MACE-MPA-0 (machine-learned potential) gives Mn$_{2}$NiNbO$_{6}$ (space group R3, No. 146) (remark: not the ground state; without LO-TO splitting) a highest Γ-point phonon frequency of 664 cm⁻¹.
DFT-LDA gives CaF2-type cobalt disilicide (-2% biaxial strain in the (001) plane) (remark: without LO-TO splitting) a highest Γ-point phonon frequency of 371 cm⁻¹.
MACE-MPA-0 (machine-learned potential) predicts that LaAgOSe (space group P3m1) (remark: doubtful; without LO-TO splitting) has a highest Γ-point phonon frequency of 238 cm⁻¹.
PET-OMat-S (machine-learned potential) predicts that CrWN$_{2}$ (space group P$\bar{6}$m2, No. 187) has a V/N of 9.6 Å3/atom.